Simulation summary

Q: What does DFT-PBE give for cubic gadolinium monotelluride (Pm-3m)?
A: The largest atomic moment is 7.29 μB, the magnetisation is 1.60 T, the size of the spin polarisation at Fermi level is 69 % and the lead of parallel spins over the best other order is 57 meV per magnetic atom.

Q: What does r2SCAN+U give for monoclinic InCrCl3 (C2/c)?
A: The largest atomic moment is 3.47 μB, the magnetisation is 0.37 T and the lead of parallel spins over the best other order is 3.2 meV per magnetic atom.

Task: estimate the r2SCAN+rVV10 result for hexagonal Ca3Gd2Pb3 (P6_3/mcm).
Answer: largest atomic moment 7.32 μB, magnetisation 0.00 T, size of the spin polarisation at Fermi level 0.0 % and lead of parallel spins over the best other order -30 meV per magnetic atom

Task: estimate the DFT-PBE result for rhombohedral Sr3Fe4O8Cl2 (R-3).
Answer: largest atomic moment 3.17 μB, magnetisation 0.00 T and lead of parallel spins over the best other order -661 meV per magnetic atom

Task: estimate the DFT-r2SCAN result for hexagonal LaNi4Cu (P6/mmm) (remark: the magnetic order is undecided).
Answer: largest atomic moment 0.39 μB, magnetisation 0.14 T, size of the spin polarisation at Fermi level 43 % and lead of parallel spins over the best other order 2 meV per magnetic atom

Q: What does r2SCAN+U+rVV10 give for tetragonal FrRaCrF5 (I4/mmm)?
A: The largest atomic moment is 2.87 μB, the magnetisation is 0.00 T and the lead of parallel spins over the best other order is -66 meV per magnetic atom.

Task: estimate the DFT-r2SCAN result for tetragonal ordered CoIn0.2Ga0.8 (P4/mmm).
Answer: largest atomic moment 1.30 μB, magnetisation 0.00 T and size of the spin polarisation at Fermi level 4 %

Task: estimate the DFT-r2SCAN result for hexagonal TiCrB (P-62m).
Answer: largest atomic moment 1.57 μB, magnetisation 0.51 T, size of the spin polarisation at Fermi level 9 % and lead of parallel spins over the best other order 50 meV per magnetic atom

Q: What does DFT-HSE06 give for tetragonal NaRhF6 (I-4m2)?
A: The largest atomic moment is 1.05 μB, the magnetisation is 0.00 T and the lead of parallel spins over the best other order is -3 meV per magnetic atom.

Task: estimate the r2SCAN+U result for cubic Sr2CrZrO6 (Fm-3m).
Answer: largest atomic moment 1.64 μB, magnetisation 0.00 T and lead of parallel spins over the best other order -21 meV per magnetic atom

Q: What does r2SCAN+rVV10 give for CsMnH3 (P63/mmc)?
A: The largest atomic moment is 3.69 μB, the magnetisation is 0.00 T and the lead of parallel spins over the best other order is -134 meV per magnetic atom.

Task: estimate the r2SCAN+U result for LiMnVO4 (Imma).
Answer: largest atomic moment 4.14 μB, magnetisation 0.00 T and lead of parallel spins over the best other order -18 meV per magnetic atom

Q: What does DFT-r2SCAN give for orthorhombic MnRh2Si2 (Pnma)?
A: The largest atomic moment is 3.39 μB, the magnetisation is 0.00 T, the size of the spin polarisation at Fermi level is 0.0 % and the lead of parallel spins over the best other order is -24 meV per magnetic atom.

Task: estimate the DFT-r2SCAN result for HfCo3B (P4/mbm).
Answer: largest atomic moment 2.03 μB, magnetisation 0.53 T, size of the spin polarisation at Fermi level 8 % and lead of parallel spins over the best other order 8 meV per magnetic atom

Q: What does DFT-HSE06 give for monoclinic NaMnF4 (P2_1/c)?
A: The largest atomic moment is 3.26 μB, the magnetisation is 0.59 T and the lead of parallel spins over the best other order is 0.0 meV per magnetic atom.
Experiment gives it an ordered moment of 3.52 μB (for Mn, neutron diffraction).

Q: What does DFT-r2SCAN give for monoclinic CoMnSe2 (Cm)?
A: The largest atomic moment is 4.16 μB, the magnetisation is 0.28 T, the size of the spin polarisation at Fermi level is 100 % and the lead of parallel spins over the best other order is -159 meV per magnetic atom.